{"formula": "gas-phase formation of Ta(SiCl₃)Br₄ and HBr from TaBr₅ and SiHCl₃ by silylation", "xc": "ωB97X-D3(BJ)", "remark": "an atom bridges the metal and another atom in the product", "r_Ta–Si (new bond in product 1) [Å]": 2.57, "Mayer bond index for the Ta-Si bond formed in the first product": 0.86, "first product's Hirshfeld charge on tantalum [e]": 0.38}